Calculated properties

gaseous CoCp(chd)⁻, doublet, anion of: (1,3-cyclohexadiene)(cyclopentadienyl)cobalt | ωB97X-D3(BJ) | shortest Co–C bond length (central atom to ligand) 1.996 Å | center-to-ligand d$_{max}$(Co–C) 2.253 Å | Cp-Co-chd angle 174 degrees
gaseous CoCp(PF3)⁻, doublet, anion of: (cyclopentadienyl)(trifluorophosphine)cobalt | ωB97X-D3(BJ) | shortest Co–C bond length (central atom to ligand) 2.180 Å | center-to-ligand d$_{max}$(Co–C) 2.308 Å | Co–P interatomic distance 1.935 Å | Cnt–Co–P angle (Cnt = cyclopentadienyl centroid) 173 °